| Compound | Space group | expt. | Method | Result |
|---|---|---|---|---|
| KNaS | Pnma, No. 62 | - | an estimate of Eu²⁺'s light (r2SCAN+U ΔSCF and a learned potential's force constants) | predicted Stokes shift ΔS for Eu²⁺ 0.20 eV; est. emission FWHM (Eu²⁺, 300 K) 176 meV |
| NaAlGe2O6 | C2, No. 5 | - | r2SCAN | magnetic moment per atom 0.00 Bohr magnetons per atom |
| system CH3Cl | - | - | Quantum ESPRESSO (B86bPBE-XDM) | lattice binding energy 33.0 kJ/mol; V_m 35.6 cm³/mol; density ρ 1.42 g cm⁻³ |
| BiCl3 | R-3, No. 148 | BiCl3 (phase not stated): formation enthalpy -379.1 kJ/mol (298 K) | HSE06+D3 | ΔH_f -1.08 eV per atom |
| ScFe4Al8 | I4/mmm, No. 139 | - | r2SCAN | ΔH_f -0.37 eV per atom |
| Cs2ZnCl4 | Pnma | - | HSE06 | calculated smallest direct band-gap energy E_g,dir 6.11 eV |
| Si-doped AlGaN (38% Al, [Si] = 10^17.9 cm⁻³) grown at 1300 °C with Δμ(N) = −1 eV | - | - | Our DFT code (r2SCAN, Freysoldt) | log10 electron carrier concentration (cm^-3) 17.73; log10 of the total cation vacancy concentration (free and bound) in cm⁻³ 7.787; supersaturation of the n-type dopant -0.862 eV |
| PaOI2 | R3m | - | r2SCAN+rVV10 | ΔH_f -2.22 eV per atom |